Computed values

## Co2SnSi2 (P-3m1)
PET-OMAD-S (machine-learned potential) results
volume per atom: 13.7 Å^3/atom

## CaAg$_4$P$_2$ (No. 65), biaxial ε$_∥$ = -0.8%, (001) plane
HSE results
remark: without LO-TO splitting
ω$_{max}$(Γ): 425 1/cm

## MgZnSe2 (P-4m2), +2.25% biaxial strain in the (001) plane, other dimensions held
mBJ results
calculated smallest direct gap: 3.041 eV

## Fe2IrZn (P4/mmm)
r²SCAN results
density of states N(E) averaged over approximately E$_F$ ± 0.2 eV: 0.440 states/eV per atom
average v$_F$: 4.906 10⁵ m/s
degree of spin polarisation around E$_F$: -31.47 %
maximum local spin moment: 3.062 Bohr magnetons

## L12 TiNi$_3$ (No. 221)
vdW-DF2 results
density of states N(E) averaged over approximately E$_F$ ± 0.4 eV: 1.197 states/eV per atom

## Au$_2$HPS$_4$ (No. 1), lattice parameters set to Ag$_2$HPS$_4$ values
GGA-PBEsol results
remark: without LO-TO splitting
ω$_{max}$(Γ): 2124 1/cm

## RbKAuAs (Ama2)
TASK results
harmonic average of the effective mass of holes over crystal directions: 2.261 mₑ

## Hf$_2$CrN (No. 71)
GGA-PBEsol results
lowest Γ-point phonon frequency excluding acoustic modes (imaginary reported as negative): 123.5 1/cm

## NaBiHf$_2$O$_6$ (No. 146)
LDA results
calculated bandgap energy: 3.04 eV

## MgGeZn$_2$SO$_3$ (No. 25)
LDA results
volume per atom: 16.0 Å^3/atom

## Cs2 F4 In1 Rb1 (P2/m)
PBEsol+D3(BJ) results
formation enthalpy: -2.41 eV per atom

## ordered In$_{0.2}$Al$_{0.8}$As$_{0.4}$P$_{0.6}$ (No. 160)
r2SCAN+SOC results
volume per atom: 22.5 Å^3/atom